First-principles data

r2SCAN on HSE06 geometries gives Cu at an interstitial site adjacent to Hf incorporated on the Si sublattice (Cu<sub>i</sub>–Hf<sub>Si</sub>) in alpha-quartz silica (charge +2, spin 1/2, about C1 symmetry, nucleus: Cu with 4 O at 1.89 to 2.24 Å, part of the defect and with the most spin) (remark: transition-metal guests' couplings missed their lab check; the orbital term is left out, and may be large) a dipolar ⁶³Cu hyperfine coupling A<sub>dip</sub> (A∥ = A<sub>iso</sub> + 2A_dip) of 246 MHz. r2SCAN predicts that a Zn atom (bonded to 4 O; 3.08 Å from the defect) at an O vacancy holding one H (charge +1; as H on metal; the missing O was bonded to 4 Zn; nearest metals Zn at 1.9 Å, Zn at 2.0 Å, Zn at 2.0 Å, Zn at 2.4 Å and Zn at 3.1 Å) in amorphous Ga-Zn oxide (Ga:Zn = 1:5) (remark: such values missed their lab check; a learned potential made the glass) has a ⁶⁷Zn quadrupole coupling constant (C_Q) of -17.9 MHz and an asymmetry parameter of the nuclear quadrupole interaction of 0.89. HSE06 predicts that B on C's site next to Mg on Si's site in 4H-SiC (P63mc) (on the quasi-cubic site of C and the quasi-cubic site of Si, net spin 1 μB at charge -2 and 0 μB at charge -3) (remark: the pair isn't bound at some charges; such values missed their lab check) has a relaxation energy in charge state -2, from the equilibrium geometry of charge state -3 of 0.36 eV, a S<sub>HR</sub> in charge state -2, from the geometry of charge state -3 of 4.8, an effective mode energy in charge state -2, one-dimensional -2/-3 configuration coordinate of 67 meV, a relaxation energy in charge state -3, from the equilibrium geometry of charge state -2 of 0.35 eV, a S<sub>HR</sub> in charge state -3, from the geometry of charge state -2 of 4.7 and an effective mode energy in charge state -3, one-dimensional -2/-3 configuration coordinate of 67 meV. PBEsol with a finer k-mesh on r2SCAN+rVV10 geometries predicts that a shorted FeCAP made of (001)-oriented Pca21 ZrO<sub>2</sub> and W(110) electrodes (8 cation planes thick, bcc W strained to fit the film, abrupt single-domain model, polarization counted from cubic fluorite, with 1/2 O removed for each outermost cation at its top interface, polarized toward the top interface) (remark: not checked against measurements; includes any change in the interface's reconstruction) has a reduction energy of the stoichiometric interface (relative to O<sub>2</sub> at 0 K, uncorrected) of 4.44 eV per O removed.